Simulation summary

## TaRhPt (space group P63/mmc)
PET-OMat-S (machine-learned potential) results
Hill-averaged shear modulus G_H: 62.06 GPa
Young's modulus E in the Hill approximation: 171.6 GPa
elastic stiffness constant C11: 368.0 GPa
elastic stiffness constant C12: 269.2 GPa
elastic stiffness constant C13: 122.8 GPa
elastic stiffness constant C33: 425.7 GPa

## ilmenite-type MgSnO3 (space group R-3)
PET-OMAD-S (machine-learned potential) results
Hill-averaged shear modulus G_H: 76.28 GPa
Young's modulus E in the Hill approximation: 195.4 GPa
elastic stiffness constant C11: 282.7 GPa
elastic stiffness constant C12: 122.1 GPa
elastic stiffness constant C13: 83.12 GPa
elastic stiffness constant C33: 215.4 GPa

## calcium magnesium germanide CaMgGe (space group Pnma)
PET-OMAD-S (machine-learned potential) results
Hill-averaged shear modulus G_H: 37.44 GPa
Young's modulus E in the Hill approximation: 88.72 GPa
Hill-averaged Poisson ratio: 0.185
v_L (polycrystal): 5.379 km/s
S-wave velocity of the polycrystalline material: 3.345 km/s
Debye temperature from elastic wave velocities: 387.9 K

## tin lead silicide Sn₂PbSi₅ (space group Cm)
PBEsol results
Hill-averaged shear modulus G_H: 37.79 GPa
Young's modulus E in the Hill approximation: 94.53 GPa
frequency of the highest optical mode at Γ in the computed cell: 476.7 cm⁻¹
ΔE_mix vs. Cm Sn₃Si₅ and Cm Pb₃Si₅: 4.271 meV/atom
Hill-averaged Poisson ratio: 0.251
v_L (polycrystal): 4.880 km/s

## palladium platinum germanide Pd₃PtGe₄ (space group Pm)
PET-MAD-S 1.6 (machine-learned potential) results
Hill-averaged shear modulus G_H: 50.65 GPa
Young's modulus E in the Hill approximation: 133.6 GPa
Hill-averaged Poisson ratio: 0.319
v_L (polycrystal): 4.307 km/s
S-wave velocity of the polycrystalline material: 2.220 km/s
Debye temperature from elastic wave velocities: 292.2 K

## NbV2Au9 (space group P-3m1)
PET-OMat-S (machine-learned potential) results
Hill-averaged shear modulus G_H: 14.46 GPa
Young's modulus E in the Hill approximation: 41.95 GPa
frequency of the highest optical mode at Γ in the computed cell: 177.9 cm⁻¹
Hill-averaged Poisson ratio: 0.450
v_L (polycrystal): 3.225 km/s
S-wave velocity of the polycrystalline material: 0.971 km/s

## Mn3Ir (space group Pm-3n)
SevenNet-0 (machine-learned potential) results
remark: not the ground state
Hill-averaged shear modulus G_H: 51.91 GPa
Young's modulus E in the Hill approximation: 122.6 GPa
elastic stiffness constant C11: 187.1 GPa
elastic stiffness constant C12: 2.55 GPa
elastic stiffness constant C44: 34.61 GPa
Hill-averaged Poisson ratio: 0.181

## Ti4NiZn (space group P4/mmm)
PET-OMat-S (machine-learned potential) results
Hill-averaged shear modulus G_H: 48.85 GPa
Young's modulus E in the Hill approximation: 128.6 GPa
elastic stiffness constant C11: 181.8 GPa
elastic stiffness constant C12: 72.12 GPa
elastic stiffness constant C13: 104.5 GPa
elastic stiffness constant C33: 130.7 GPa

## Mg₂Zn₃S₂Te₃ (space group R3m)
PET-MAD-S 1.6 (machine-learned potential) results
Hill-averaged shear modulus G_H: 21.52 GPa
Young's modulus E in the Hill approximation: 56.28 GPa
elastic stiffness constant C11: 81.91 GPa
elastic stiffness constant C12: 32.95 GPa
elastic stiffness constant C13: 28.84 GPa
elastic stiffness constant C33: 94.53 GPa

## LuSi₂NbO₈ (space group I4̄m2)
r2SCAN results
Hill-averaged shear modulus G_H: 105.0 GPa
Young's modulus E in the Hill approximation: 271.9 GPa
elastic stiffness constant C11: 417.8 GPa
elastic stiffness constant C12: 60.16 GPa
elastic stiffness constant C13: 142.1 GPa

## silver copper indium sulfide AgCu₂InS₄ (space group I4̄2m)
PET-OMat-S (machine-learned potential) results
Hill-averaged shear modulus G_H: 15.39 GPa
Young's modulus E in the Hill approximation: 42.92 GPa
elastic stiffness constant C11: 79.24 GPa
elastic stiffness constant C12: 62.85 GPa
elastic stiffness constant C13: 62.59 GPa
elastic stiffness constant C33: 76.59 GPa

## Sn2Ge4Si3C3 (space group P1)
MACE-MPA-0 (machine-learned potential) results
Hill-averaged shear modulus G_H: 32.11 GPa
Young's modulus E in the Hill approximation: 86.56 GPa
frequency of the highest optical mode at Γ in the computed cell: 516.8 cm⁻¹
ΔE_mix vs. R3m Ge₂SiC and R3m Sn₂SiC: 6.889 meV/atom
Hill-averaged Poisson ratio: 0.348
empirically predicted hardness H_V: 4.849 GPa

## Sc₃Sb₂S (space group P3̄m1)
MACE-MPA-0 (machine-learned potential) results
Hill-averaged shear modulus G_H: 40.64 GPa
Young's modulus E in the Hill approximation: 101.5 GPa
elastic stiffness constant C11: 109.3 GPa
elastic stiffness constant C12: 33.86 GPa
elastic stiffness constant C13: 52.70 GPa
elastic stiffness constant C33: 112.7 GPa

## In4PAsBi2 (space group P-42m)
PBEsol results
Hill-averaged shear modulus G_H: 18.57 GPa
Young's modulus E in the Hill approximation: 49.07 GPa
elastic stiffness constant C11: 62.96 GPa
elastic stiffness constant C12: 37.47 GPa
elastic stiffness constant C13: 36.70 GPa
elastic stiffness constant C33: 64.37 GPa

## Na₃Li₃TePo₂ (space group Imm2)
PET-MAD-S 1.6 (machine-learned potential) results
Hill-averaged shear modulus G_H: 10.10 GPa
Young's modulus E in the Hill approximation: 26.17 GPa
frequency of the highest optical mode at Γ in the computed cell: 266.8 cm⁻¹
ΔE_mix vs. Immm Na₆TePo₂ and Immm Li₆TePo₂: 36.63 meV/atom
Hill-averaged Poisson ratio: 0.295
v_L (polycrystal): 2.937 km/s

## yttrium ruthenium silicide Y₂RuSi (space group P4/mmm)
MACE-MPA-0 (machine-learned potential) results
Hill-averaged shear modulus G_H: 29.39 GPa
Young's modulus E in the Hill approximation: 79.51 GPa
elastic stiffness constant C11: 114.7 GPa
elastic stiffness constant C12: 85.45 GPa
elastic stiffness constant C13: 72.51 GPa
elastic stiffness constant C33: 119.8 GPa